{"formula": "amorphous indium-gallium oxide (1:2 In:Ga)", "case": "In atom (with a share of the trapped electrons; neighbours O at 2.06, 2.28, 2.43 and 2.48 Å; nearest metal Ga at 2.70 Å; 1.53 Å from the defect) at an O vacancy (charge 0; the missing O was bonded to 1 In and 2 Ga; nearest metals Ga at 1.5 Å, In at 1.5 Å, Ga at 2.5 Å, Ga at 3.3 Å and In at 3.4 Å)", "xc": "r2SCAN", "remark": "a learned potential made the glass", "gain of s electrons in the atom's sphere (relative to the same atom without the defect)": 0.13}
{"formula": "amorphous In-Ga-Zn oxide (In:Ga:Zn = 2:3:1)", "case": "In atom (with a share of the trapped electrons; neighbours O at 2.05, 2.16, 2.27 and 2.29 Å; nearest metal Ga at 2.57 Å; 3.15 Å from the defect) at interstitial H (charge -1; as a hydroxyl; nearest metals Ga at 2.3 Å, Zn at 2.5 Å, Zn at 2.8 Å, Ga at 2.9 Å and In at 2.9 Å)", "xc": "r2SCAN", "remark": "a learned potential made the glass; it may ionize in a larger cell; metals trap two of the electrons, and in HSE06 such forms are almost never as stable as charge +1", "gain of s electrons in the atom's sphere (relative to the same atom without the defect)": 0.17}